DFT results

CrTiSiC$_{3}$ in #156
functional: LAK
atomic volume: 11.9 Å³/atom

NaLiMgZrSe$_{4}$ in #10, uniaxially strained by -1% along [100]
functional: DFT-PBEsol
conduction-band effective mass: 0.39 m₀

Sc$_{4}$ZrLi$_{5}$ in #123
functional: PET-OMAD-S (machine-learned potential)
atomic volume: 19.8 Å³/atom

Sc$_{2}$Pd$_{3}$Ag in #99, ε$_{biax}$ = -2% in the (001) plane
functional: MACE-MPA-0 (machine-learned potential)
E$_{strained}$ − E$_{unstrained}$: 5.965 meV atom⁻¹
average in-plane stress (tensile positive): -2.721 GPa